First-principles data

Task: estimate the PET-OMat-S (machine-learned potential) result for Mg3H2Cl4 [I4/mmm].
Answer: Voigt–Reuss–Hill shear modulus 13.88 GPa, modulus of elasticity (Hill average) 35.20 GPa, elastic stiffness constant C11 49.75 GPa, elastic stiffness constant C12 19.17 GPa, elastic stiffness constant C13 6.26 GPa and elastic stiffness constant C33 64.38 GPa

Task: estimate the PET-MAD-S 1.6+D3(BJ) (machine-learned potential) result for InGa2AlSb4 [P3m1].
Answer: Voigt–Reuss–Hill shear modulus 26.09 GPa, modulus of elasticity (Hill average) 66.51 GPa, elastic stiffness constant C11 87.03 GPa, elastic stiffness constant C12 33.52 GPa, elastic stiffness constant C13 24.47 GPa and elastic stiffness constant C33 104.0 GPa

Task: estimate the MACE-MPA-0 (machine-learned potential) result for AlInN2 [P-4m2].
Answer: Voigt–Reuss–Hill shear modulus 73.46 GPa, modulus of elasticity (Hill average) 190.5 GPa, formation energy referenced to the F-43m phases of InN and AlN 46.10 meV per atom, Poisson's ratio (Voigt–Reuss–Hill average) 0.297, polycrystalline longitudinal sound velocity 6.830 km/s and S-wave velocity of the polycrystalline material 3.671 km/s

Task: estimate the MACE-MPA-0 (machine-learned potential) result for In3GaPSb3 [Cm].
Answer: Voigt–Reuss–Hill shear modulus 19.39 GPa, modulus of elasticity (Hill average) 50.75 GPa, highest zone-center phonon frequency of the computed cell 290.1 cm-1 and formation energy referenced to the Cm phases of In4PSb3 and Ga4PSb3 25.60 meV per atom